Simulation summary

| compound | symmetry | theory | result |
|---|---|---|---|
| tetragonal Mg3ZrIr4 | P4/mmm, no. 123 | r²SCAN | theoretical energy band gap 0.00 eV |
| orthorhombic LaRu2AsN | Cmcm, no. 63 | r²SCAN | ⟨q_Bader⟩(La) 1.65 e; ⟨q_Bader⟩(Ru) 0.04 e; ⟨q_Bader⟩(As) -0.43 e; ⟨q_Bader⟩(N) -1.30 e |